Calculated properties

r²SCAN predicts that an extra Ti atom in amorphous Al2O3 (charge +3, mean over cells) (remark: a learned potential made the glass) has a Bader charge of Ti in the initial state of the migration of 2.01 e, a total magnetisation at the starting point of the migration path of 1 μ_B, a d_NN(Ti) in the initial state of migration of 1.94 Å and an E_strain(IS) of the amorphous host, migration of 6.11 eV. r²SCAN+rVV10 predicts that wurtzite AlN with C and O substituting for 4.17% and 4.17% of the anions, respectively (lowest unconstrained ferroelectric switching pathway identified for 48 f.u., Al48C2N44O2 supercell, zero external stress) has a V‡ per cation site of 21.29 Å3, a c/a ratio in the transition-state geometry of 1.623 and a theoretical VBM–CBM gap (at the transition state) of 3.9 eV. r²SCAN predicts that a cobalt-on-lanthanum substitution in A-lanthanum oxide (remark: this charge state isn't settled) has a net atomic charge of Co from Bader analysis, defect charge state -4 of -0.07 e. HSE06-D3(BJ)//r²SCAN+rVV10 with a CCSD(T) cluster correction gives the etch step (*O)3SiCl + Cl2(g) → (*O)2SiCl2 + *OCl (Cl2 breaking the Si-O back bond) on low-cristobalite SiO2(101) surface with 4.9 Cl per 100 Å² (1.63 nm² surface cell) (remark: r2SCAN+rVV10 missed its lab check on barriers; a lower path may exist) an activation barrier relative to the adsorbed reactants of 3.65 eV, a ΔE_TS vs. isolated reactants of 3.39 eV, a reverse activation barrier of 1.05 eV and a largest energy rise from any state to a later one on the reaction profile (overall barrier) of 3.65 eV. HSE06 predicts that interstitial potassium in rhombohedral bismuth telluride (remark: a lower state may be missing; this method missed its lab check) has a q_max (stable charge states) of 1 e and a lowest charge state that is stable of 0.00 e. harmonic transition-state theory on r²SCAN+rVV10//rev-vdW-DF2 predicts that the reaction Ru(acac)2(CO)2* + O* → Ru(CH3C(O)CHC(CH2)O)(acac)(CO)2* + OH* on Ru(10-15) precovered with 5.9 O per nm² (1.69 nm² cell, acac: acetylacetonate) (remark: the same calculation in rev-vdW-DF2 missed its lab check on clean surfaces' barriers; the layer rearranges into a higher form than its reference, and a lower one may exist; the search may have missed a lower arrangement of the layer; may be too fast, as any rise to the separated fragments isn't counted) has a log10(k_f/s⁻¹) at 200 °C, per site at unit coverages of -2.2, a log10(k_f/s⁻¹) at 300 °C, per site at unit coverages of 0.4 and a log10(k_f/s⁻¹) at 400 °C, per site at unit coverages of 2.3. HSE06-D3(BJ) gives the band of the bend of OH bonded to two Hf (the highest in wavenumber of 3 such; 4 modes per cell) on hydroxylated monoclinic HfO2(001), with 7.6 bridging OH per nm² (1.1 nm² cell) (remark: such values missed their lab check in r2SCAN+rVV10) an intensity-weighted band centre (harmonic) of 1103 cm-1. ωB97M-V/C-PCM//B3LYP-D4 with no outer waters gives the aqueous equilibrium [Pt(C3H2O4)(H2O)2] + C3H2O4²⁻ ⇌ [Pt(C3H2O4)2]²⁻ + 2 H2O (ligand, in any protonation state: malonate) (remark: the same calculation in ωB97M-V/SMD missed its lab check; a structure keeps a stray imaginary mode) a log stability constant (log₁₀ K) at 25 °C of 24.3.